{"compound": "RhIn3", "space_group": "No. 136", "system": "r2SCAN-optimized geometry", "method": "r²SCAN + spin-orbit coupling + Boltzmann transport with a constant mean free path", "remark": "the same calculation in r2SCAN missed its lab check", "apparent carrier concentration from the magnitude of the mean Hall coefficient at 295 K [×10²² cm⁻³]": 1.87, "μH(295 K) per nm of mean free path [cm² V⁻¹ s⁻¹]": 0.799}
{"compound": "Li13Sn5", "space_group": "No. 164", "system": "r2SCAN-optimized geometry", "method": "r²SCAN + Boltzmann transport with a constant mean free path", "remark": "this method missed its lab check; so anisotropic that a polycrystal's value can lie far from the mean", "apparent carrier concentration from the magnitude of the mean Hall coefficient at 295 K [×10²² cm⁻³]": 1.52, "μH(295 K) per nm of mean free path [cm² V⁻¹ s⁻¹]": 1.61}
{"compound": "CaPdAl", "space_group": "No. 57", "system": "r²SCAN geometry, c < a < b setting", "method": "PBEsol + Boltzmann transport with a constant mean free path", "remark": "the same calculation in r2SCAN missed its lab check; so anisotropic that a polycrystal's value can lie far from the mean", "apparent carrier concentration from the magnitude of the mean Hall coefficient at 295 K [×10²² cm⁻³]": 1.49, "μH(295 K) per nm of mean free path [cm² V⁻¹ s⁻¹]": 2.15}
{"compound": "TiCuSi", "space_group": "Pnma", "system": "r2SCAN structure, axes b < a < c", "method": "LAK + Boltzmann transport with a constant mean free path", "remark": "the same calculation in r2SCAN missed its lab check", "apparent carrier concentration from the magnitude of the mean Hall coefficient at 295 K [×10²² cm⁻³]": 2.12, "μH(295 K) per nm of mean free path [cm² V⁻¹ s⁻¹]": 1.59}
{"compound": "ZrIn3", "space_group": "No. 139", "system": "r2SCAN-optimized geometry", "method": "r²SCAN + spin-orbit coupling + Boltzmann transport with a constant mean free path", "remark": "the same calculation in r2SCAN missed its lab check; so anisotropic that a polycrystal's value can lie far from the mean", "apparent carrier concentration from the magnitude of the mean Hall coefficient at 295 K [×10²² cm⁻³]": 5.41, "μH(295 K) per nm of mean free path [cm² V⁻¹ s⁻¹]": 0.506}
{"compound": "MgRh6As4", "space_group": "No. 187", "system": "r2SCAN-optimized geometry", "method": "r²SCAN + Boltzmann transport with a constant mean free path", "remark": "this method missed its lab check; the bands' parts of the mean Hall coefficient nearly cancel, so unequal scattering could change even its sign", "apparent carrier concentration from the magnitude of the mean Hall coefficient at 295 K [×10²² cm⁻³]": 2.02, "μH(295 K) per nm of mean free path [cm² V⁻¹ s⁻¹]": 1.39}
{"compound": "YAgSb2", "space_group": "No. 129", "system": "r2SCAN-optimized geometry", "method": "LAK + Boltzmann transport with a constant mean free path", "remark": "the same calculation in r2SCAN missed its lab check; may not be converged; so anisotropic that a polycrystal's value can lie far from the mean", "apparent carrier concentration from the magnitude of the mean Hall coefficient at 295 K [×10²² cm⁻³]": 3.51, "μH(295 K) per nm of mean free path [cm² V⁻¹ s⁻¹]": 0.731}
{"compound": "Sr2Pd", "space_group": "No. 62", "system": "r²SCAN geometry, b < a < c setting", "method": "PBEsol + Boltzmann transport with a constant mean free path", "remark": "the same calculation in r2SCAN missed its lab check", "apparent carrier concentration from the magnitude of the mean Hall coefficient at 295 K [×10²² cm⁻³]": 0.492, "μH(295 K) per nm of mean free path [cm² V⁻¹ s⁻¹]": 3.04}
{"compound": "ZrGa2", "space_group": "No. 65", "system": "relaxed using the r2SCAN functional, a the shortest axis and b the longest", "method": "LAK + Boltzmann transport with a constant mean free path", "remark": "the same calculation in r2SCAN missed its lab check", "apparent carrier concentration from the magnitude of the mean Hall coefficient at 295 K [×10²² cm⁻³]": 1.46, "μH(295 K) per nm of mean free path [cm² V⁻¹ s⁻¹]": 2.33}
{"compound": "LiMo6S8", "space_group": "No. 148", "system": "r2SCAN-optimized geometry", "method": "HSE06 + Boltzmann transport with a constant mean free path", "remark": "the same calculation in r2SCAN missed its lab check", "apparent carrier concentration from the magnitude of the mean Hall coefficient at 295 K [×10²² cm⁻³]": 7.47, "μH(295 K) per nm of mean free path [cm² V⁻¹ s⁻¹]": 0.238}
{"compound": "LiCu2Sn", "space_group": "No. 194", "system": "r2SCAN-optimized geometry", "method": "PBEsol + Boltzmann transport with a constant mean free path", "remark": "the same calculation in r2SCAN missed its lab check", "apparent carrier concentration from the magnitude of the mean Hall coefficient at 295 K [×10²² cm⁻³]": 2.53, "μH(295 K) per nm of mean free path [cm² V⁻¹ s⁻¹]": 1.85}
{"compound": "LiCaPb", "space_group": "P-6m2", "system": "r2SCAN structure", "method": "r²SCAN + Boltzmann transport with a constant mean free path", "remark": "this method missed its lab check", "apparent carrier concentration from the magnitude of the mean Hall coefficient at 295 K [×10²² cm⁻³]": 0.420, "μH(295 K) per nm of mean free path [cm² V⁻¹ s⁻¹]": 4.25}